r2SCAN meta-GGA gives AlNO₄ (I4̄, #82) an elastic constant C33 of 75.59 GPa, an elastic constant C44 of 38.73 GPa, a Poisson's ratio (Hill average) of 0.273, a longitudinal speed of sound in a polycrystal of 6.058 km/s, a transverse speed of sound in a polycrystal of 3.387 km/s and an elastic Debye temperature of 506.7 K.

DFT (PBEsol) gives Al8P4As3Sb (P3m1) an elastic constant C33 of 153.2 GPa, an elastic constant C44 of 31.05 GPa, a Poisson's ratio (Hill average) of 0.280, a Vickers hardness (empirical estimate) of 5.883 GPa, a longitudinal speed of sound in a polycrystal of 6.318 km/s and a transverse speed of sound in a polycrystal of 3.493 km/s.

HSE06 hybrid DFT predicts that HfV₂C₂ (R3̄m, #166) has an elastic constant C33 of 475.3 GPa, an elastic constant C44 of 85.51 GPa, a Poisson's ratio (Hill average) of 0.272, a longitudinal speed of sound in a polycrystal of 6.827 km/s, a transverse speed of sound in a polycrystal of 3.822 km/s and an elastic Debye temperature of 562.9 K.

DFT (PBEsol) gives LaZrSi₃ (P6₃/mmc, #194) an elastic constant C33 of 180.2 GPa, an elastic constant C44 of 65.37 GPa, a Poisson's ratio (Hill average) of 0.231, a longitudinal speed of sound in a polycrystal of 6.224 km/s, a transverse speed of sound in a polycrystal of 3.681 km/s and an elastic Debye temperature of 443.5 K.

DFT (PBEsol) gives LiGaS₂ (lithium thiogallate) (P4̄m2, #115) an elastic constant C33 of 68.18 GPa, an elastic constant C44 of 21.91 GPa, a Poisson's ratio (Hill average) of 0.312, a longitudinal speed of sound in a polycrystal of 5.154 km/s, a transverse speed of sound in a polycrystal of 2.697 km/s and an elastic Debye temperature of 333.9 K.

DFT (PBEsol) gives MoNiSi₂ (P4/nmm, #129) an elastic constant C33 of 321.0 GPa, an elastic constant C44 of 137.1 GPa, a Poisson's ratio (Hill average) of 0.265, a longitudinal speed of sound in a polycrystal of 7.317 km/s, a transverse speed of sound in a polycrystal of 4.140 km/s and an elastic Debye temperature of 585.9 K.

rVV10 predicts that Ge₃SSe₅ (P3m1, #156) has an elastic constant C33 of 30.90 GPa, an elastic constant C44 of 7.80 GPa and a Poisson's ratio (Hill average) of 0.320.

DFT (PBEsol) gives SnCd₂SSe₂ (P3m1, #156) an elastic constant C33 of 96.00 GPa, an elastic constant C44 of 33.85 GPa, a Poisson's ratio (Hill average) of 0.315, a longitudinal speed of sound in a polycrystal of 4.054 km/s, a transverse speed of sound in a polycrystal of 2.105 km/s and an elastic Debye temperature of 247.8 K.